Calculated properties

Compound & Space group & System & Method & Result & observed \\
\hline
Mn2Fe3F15 & C2/c & - & r2SCAN & density 3.76 g/cm³; energy above competing phases 18 meV/atom; cohesive energy 4.37 eV/atom & - \\
Ga2ZrO3 & P21/m & - & r2SCAN & formation energy -2.29 eV per atom & - \\
CoGa2VTe6 & P21/m & - & r2SCAN+rVV10 & volume 28.1 Å³ per atom & - \\
tetragonal ordered Cd$_{0.5}$Zn$_{0.5}$GeAs$_{2}$ & I$\bar{4}$2m, #121 & - & HSE06 & calculated band gap 0.00 eV & - \\
tetragonal Ti$_{3}$W$_{5}$Ru$_{2}$ & P4/mmm, #123 & (112) face & r2SCAN & work function 4.44 eV & - \\
HfNbNi2 & C2/m & - & r2SCAN & volume 15.2 Å³ per atom & - \\
tetragonal Bi & I4$_{1}$/amd, #141 & no spin & r2SCAN+rVV10 & density 10.53 g/cm³; cohesive energy 2.46 eV/atom; states at Fermi level 0.522 per eV per atom & Bi (native bismuth, R-3m): density = 9.8 g/cm³; Bi (rhombohedral, R-3m): cohesive energy = 2.18 eV per atom \\
triclinic Bi$_{2}$TaO$_{5}$ & P$\bar{1}$, #2 & - & r2SCAN+rVV10 & volume 15.2 Å³ per atom & - \\